Simulation summary

r²SCAN with a full core hole run on InGaZnO4 in the amorphous state, O atom (neighbours Ga at 1.79 Å (which has 4 O), Zn at 1.91 Å (4 O), Zn at 1.93 Å (4 O)), defect-free quenched configuration #5, spectral broadening 1 eV, measured ZnO peak used as the energy calibration standard (remark: such values missed their lab check; a learned potential made the glass) finished: onset of the O K-edge absorption (where the cross-section reaches 0.25 Mb) = 532.05 eV, centroid of the O K-edge absorption (over 528 to 548 eV) = 538.57 eV, peak energy of the O K-edge absorption (1st of 2 peaks) = 535.8 eV, peak energy of the O K-edge absorption (2nd of 2 peaks) = 537.6 eV